Calculated properties

Q: What does rev-vdW-DF2//r2SCAN+rVV10 give for the etch step (*O)3Si(NH2) + HF(g) → (*O)3SiF + NH3(g) (HF replacing NH2) on (101) α-cristobalite SiO₂ bearing 4.9 NH₂ groups per nm² (periodic slab with a lateral area of 1.63 nm²) (remark: r2SCAN+rVV10 missed its lab check on barriers; the surface is metastable, as it has a lower form)?
A: The E(TS) − E(adsorbed reactants) is 0.86 eV, the energy of the transition state with respect to the infinitely separated reactants is 0.21 eV and the transition-state energy relative to the adsorbed products is 1.14 eV.

Q: What does HSE06-D3(BJ)//r2SCAN+rVV10 with a ωB97M-V cluster correction give for the reaction CH3* + H* → CH4(g) (recombinative desorption) at the two atoms of one dimer (Ge-CH3 and Ge-H) on otherwise Cl-terminated Ge(001)-(2×1) (2.56 nm² slab cell) (remark: r2SCAN+rVV10 missed its lab check on barriers)?
A: The activation barrier from the start of the path is 2.70 eV and the barrier for the back reaction of the adsorbed products is 1.73 eV.

Q: What does HSE06-D3(BJ)//r2SCAN+rVV10 with a ωB97M-V cluster correction give for the etch step (*N)2SiF2 + HCl(g) → (*N)SiClF2 + *NH (HCl breaking the Si-N back bond; once the site has reacted with 1 HF; the site also has a dative bond to *NH2) on β-Si₃N₄(0001) with a mixed termination of 6.0 NH and 6.0 F per nm² (periodic slab with a lateral area of 1.50 nm²) (remark: r2SCAN+rVV10 missed its lab check on barriers)?
A: The E(TS) − E(adsorbed reactants) is 2.41 eV and the energy of the transition state with respect to the infinitely separated reactants is 2.08 eV.